Calculated properties

Formula, Symmetry, Theory, Remark, Calculated band gap [eV]
monoclinic F1 O1 Sc1, P2_1/c, HSE06 hybrid DFT, -, 6.54
monoclinic Ag1 Ca1 Er1 Te3, P2_1/m, HSE06 hybrid DFT, 4f levels left out, 1.16
trigonal Ca1 Fe1 H8 Mg2, P-3m1, HSE06 hybrid DFT, -, 3.58
calcite-type VBO3, -, HSE06 hybrid DFT, -, 2.82
monoclinic Br4 I2 K2 Tc1, C2/m, HSE06 hybrid DFT, -, 2.36
rhombohedral O12 Os1 Sc6, R-3, HSE06 hybrid DFT, -, 1.39
monoclinic Ca1 O6 Pt1 Y2, P2_1/c, HSE06 hybrid DFT, -, 3.98
Nb4Pt5Sn5, I-4, HSE06 hybrid DFT, -, 1.32
ordered inverse spinel Mg2TiO4, -, HSE06 hybrid DFT, -, 5.23
monoclinic Eu2 O4 V1, C2/m, HSE06 hybrid DFT, -, 0.00
CeVBr6, C2/m, HSE06 hybrid DFT, -, 1.61
rhombohedral Cd1 Ga4 S1 Sb4, R3m, HSE06 hybrid DFT, -, 0.76